First-principles data

- W(110), with half a layer of O in threefold hollows (2×1), surface W atom (bonded to O and 10 W, and to O of the adsorbate; 1.2 Å below the adsorbate-free surface's top heavy atom; one of 2 alike) beside reacted HCOOH (split into CH2O (on W) and O (on W)), coverage 0.88 per nm²: r2SCAN on r2SCAN+rVV10 geometries (remark: other products may be lower) Bader charge of W (ground state) 0.76 e, Bader charge of W (with the core hole, counting its charge) 0.21 e, range of the initial-state W 4f7/2 shifts over the like atoms (highest less lowest) 0.17 eV